First-principles data

| Crystal | Case | Theory | Remark | Result |
|---|---|---|---|---|
| a free-standing (001) film of 6 cation layers cut from polar orthorhombic (Pca21) ZrO2 | polar axis c, 1×2 cell, with 2 × (OH⁻ added on the positive face and H⁺ added on the negative face), doped with 2 Al for Zr and 1 O vacancy per 53 Å² cell, dopants in the middle layers | r²SCAN+rVV10 | not checked against measurements; the doped film is only metastable; sensitive to the arrangement of H; the k-mesh can miss a band edge | IP of the P+ surface 6.89 eV; ionisation potential at the negatively polarised face 5.70 eV; electron affinity E_vac − EC on the side with positive bound polarization charge 2.93 eV; EA (negative polar face) 1.74 eV; computed energy gap (counting any surface states) 3.96 eV |
| free-standing HfO2 slab (parent phase: tetragonal P42/nmc, orientation: (101), cation layers: 6) | indexed with a = 3.6 Å, b = 3.6 Å, c = 5.2 Å, no adsorbates, Ca-doped in the first cation layer, 1 Ca on Hf sites and 1 O vacancy per 45 Å² cell | r²SCAN+rVV10 | not checked against measurements; includes the doped film's leaving its phase; the k-mesh can miss a band edge | vacuum level on the side nearer the dopants minus the valence band edge energy 6.61 eV; ionisation potential of the surface furthest from the dopants 4.99 eV; dopant-side electron affinity 3.79 eV; EA (far face) 2.17 eV; computed energy gap (counting any surface states) 2.82 eV |